DFT results

Compound, Space group, Method, Result
Lu₃Sb₃TeO₁₂, "P1, No. 1", rev-vdW-DF2, me* 1.30 m_0
Cs₂Rb₂Na₄SeS₃, "I4mm, No. 107", MACE-MPA-0 (machine-learned potential), enthalpy of formation -1.07 eV atom⁻¹